Computed values

| crystal | system | functional | remark | net growth per cycle (GPC) of Mo at 100 °C [atoms/nm²] |
|---|---|---|---|---|
| Mo(N(CH3)2)4/CH3CH2OH thermal ALD process for Mo on Mo(110) | doses: 10 Pa for 2 s then 100 Pa for 10 s, with 5 s purges | a mean-field microkinetic model on rev-vdW-DF2 (worse than guessing on published processes) | this model missed its lab check; the model has no sink for the precursor's carbon, so any that stays limits growth; saturation is unsure, as dense layers rebuild the surface; no growth of Mo, with solid C favoured; that may be false, as this functional puts deposition too far uphill; not yet steady | 0.00 |